Calculated properties

Crystal  Space group  Case  Functional  Remark  Result
cleavage of the Si–Si bond in the Si cluster model SiH₂(OH)-SiH₂SiH₃ by aqueous F⁻  -  3 further explicit waters, etchant at 1 mol/L, associative path  r2SCAN-D4/SMD//B3LYP-D4  this method missed its lab check  ΔG‡(25 °C, largest rise from reactants or any earlier minimum) 45.9 kJ mol⁻¹; log10 of the Eyring rate constant per bond (s⁻¹) at 25 °C and 1 M etchant 4.8
a-InGaZnO (In:Ga:Zn = 1:2:1)  -  O atom (of those within 4 Å) whose 1s level changes most at interstitial H (charge -1)  LAK on r2SCAN geometries  such values missed their lab check; a learned potential made the glass; most sites include a lasting rearrangement of the glass; most sites probably have a lower form  average magnitude of C_Q = e²qQ/h for ¹⁷O across 15 sites 3.52 MHz; 15-site minimum of the magnitude of C_Q = eQV_zz/h for O-17 2.56 MHz; maximum magnitude of the ¹⁷O quadrupolar coupling constant C_Q over 15 sites 5.13 MHz; standard deviation (1σ) of the magnitude of the ¹⁷O quadrupolar coupling constant C_Q over 15 sites 0.83 MHz
amorphous SiO₂ with a methylated surface, used as a model of SiOCH, having 2.8 Si-CH₃ and 1.4 OH per square nanometer  -  reaction Ru(tmm)(CO)3 → Ru(tmm)(CO)2* + CO (Ru(tmm)(CO)3 = tricarbonyl(trimethylenemethane)ruthenium) at a full inhibitor layer of (dimethylamino)trimethylsilane (bound by SiMe3(NMe2) + H* → SiC3H9* + C2H7N; 0.7 per nm²), 1.45 nm² cell, gas at 10 Pa  transition-state theory on HSE06-D3(BJ)//r2SCAN+rVV10  not checked against measurements; one patch of a glass that a learned potential made; the slab may have a lower form; with estimated vibrations  log10 of the net rate per site in s⁻¹ at 150 °C, for this reaction in the absence of competing ones -16.8; log10 of the net rate per site in s⁻¹ at 250 °C, for this reaction in the absence of competing ones -13.7; log10 of the net rate per site in s⁻¹ at 350 °C, for this reaction in the absence of competing ones -11.6
gaseous CClBrI⁺  -  singlet, cation of: bromochloroiodomethyl radical  ωB97X-D3(BJ)  -  C–Cl distance 1.643 Å; C–Br distance 1.804 Å; C–I distance 2.001 Å; angle subtended at C by Br and Cl 119 °; angle subtended at C by Br and I 121 °; angle subtended at C by Cl and I 120 °
rhodium aluminide  Pm3̄m  unsupported Ø 0.57 nm nanowire with [111] axial orientation, made, 10 atoms per repeat, as Al5Rh5  DFT-r2SCAN  this method missed its lab check on elements' work functions; counted from a Fermi level inside its gap  work function 4.46 eV
an O vacancy in a stack of amorphous HfO2 between TiN(111) electrodes with 5.2 more O per nm²  -  1.3 Å from the electrode's outer plane at interface 1, at a site bonded to 1 Hf + 3 Ti, 8.6×10¹³ per cm²  DFT-r2SCAN  one site in one model; the defect moves or rebonds away from this site  change in the electrode's Bader electron count caused by the defect 1.33; closest Ti-Ti approach across the vacancy 2.85 Å
gas-phase reaction PdCl2(cod) → PdCl2 + cod  -  cod: 1,5-cyclooctadiene  a collision-limit estimate on CCSD(T)//PBE0-D3(BJ)  not checked against measurements; spin-orbit coupling is treated only roughly; a large T1 diagnostic  common logarithm of an upper bound on the high-pressure-limit rate constant in s⁻¹ at 200 °C -13.8; common logarithm of an upper bound on the high-pressure-limit rate constant in s⁻¹ at 300 °C -8.0; common logarithm of an upper bound on the high-pressure-limit rate constant in s⁻¹ at 400 °C -3.9
adsorbate-free Cu(111) against model SiOCH (methylated a-SiO₂, 2.8 Si-bound CH₃ and 1.4 OH per square nanometre)  -  initial uptake of (2,4-dimethylpentadienyl)(ethylcyclopentadienyl)ruthenium after the inhibitor (dimethylamino)trimethylsilane (100 Pa; a full layer wherever it stays), precursor at 10 Pa  transition-state theory on rev-vdW-DF2//r2SCAN+rVV10 (no better than guessing on published processes)  this method missed its lab check on sticking probabilities; first steps on ideal surfaces, not a film's selectivity; one patch of a glass that a learned potential made; the slab may have a lower form; this approach missed its lab check on selectivity; uptake on Cu(111) may be too high; uptake on SiOCH is rough  log10 of the ratio of the uptake rate on Cu(111) to that on SiOCH at 150 °C 13.6; log10 of the ratio of the uptake rate on Cu(111) to that on SiOCH at 250 °C 10.3; log10 of the ratio of the uptake rate on Cu(111) to that on SiOCH at 350 °C 8.6